clean RuAl(110) surface, ordered monolayer of the thiol C11H24OS (R-SH → RS* + ½ H2, R = 11-hydroxyundecyl), 3.99 molecules/nm², 1 per cell by rev-vdW-DF2 (remark: r2SCAN+rVV10's magnetism here may be an artefact) -> number of gauche defects in the chains 0 per cell, mean number of adsorbate–substrate bonds 2 per molecule, mean bond length between adsorbate S and surface Ru 2.34 angstrom
amorphous ternary oxide containing gallium and zinc in a mole ratio of 1 to 5, O atom (bonded to 4 Zn; to 5 Zn without the defect; 1.98 Å from the defect) at an O vacancy (charge +2; the missing O was bonded to 4 Zn; nearest metals Zn at 2.0 Å, Zn at 2.2 Å, Zn at 2.6 Å, Zn at 2.9 Å and Zn at 3.3 Å) by r2SCAN (remark: not checked against measurements; a learned potential made the glass; without the cell's charged background, about 0.2 eV higher per unit of positive charge; with the core hole its sign may differ) -> O 1s binding energy shift in the initial-state approximation, relative to the O mean in the pristine film 0.27 eV, initial-state O 1s core-level binding energy shift relative to the same atom in the defect-free structure 0.40 eV